{"formula": "low-density non-crystalline InGaZnO4 (mass density 5.53 g/cm³)", "case": "In atom (bonded to 6 O at 2.05 to 2.42 Å), defect-free, quenched sample 5", "xc": "LAK on r2SCAN geometries", "remark": "such values missed their lab check, which had only other elements; a learned potential made the glass", "quadrupole coupling constant C_Q of ¹¹⁵In [MHz]": 171}